Calculated properties

Formula & Symmetry & System & Theory & Remark & Result \\
\hline
monoclinic C$_{4}$H$_{6}$ & C2/m & - & OFR2 & doubtful: it includes the strain energy of another functional's geometry & energy of formation 0.1 eV/atom \\
trigonal S$_{2}$Se$_{4}$Ta$_{2}$W & P3m1 & - & HSE06+D3(BJ) & - & computed band gap 0.0 eV \\
C8H8N2O2 & C2/c & at 3 GPa & GW (G0W0@PBE) & - & computed band gap 3.7 eV \\
monoclinic Ba$_{2}$O$_{6}$SrW & C2/m & (010) plane strained biaxially by +1.5% & HSE06 & - & lattice constant a 10.58 Å; lattice constant b 5.960 Å; lattice constant c 6.222 Å; density 6.623 g/cm³; mean distance to the nearest neighbour 2.141 Å; shortest distance from O to its first shell of neighbours 1.928 Å \\
tetragonal Fe$_{2}$I$_{2}$O$_{4}$Sr$_{3}$ & I4/mmm & - & PBEsol & without LO-TO splitting & top optical phonon 480 cm-1 \\
MgNi5Al2 & I4/mmm & - & PET-OMat-S (machine-learned potential) & - & elastic constant C44 109.2 GPa; Poisson's ratio (Hill average) 0.340; longitudinal speed of sound in a polycrystal 5.778 km/s; transverse speed of sound in a polycrystal 2.847 km/s; elastic Debye temperature 415.3 K \\
rhombohedral P$_{3}$Se$_{4}$ & R$\bar{3}$m & - & LDA & doubtful: it includes the strain energy of another functional's geometry & energy of formation 0.1 eV/atom \\
BaHfAs2O8 & P-3m1 & - & AM05 & - & computed band gap 3.8 eV \\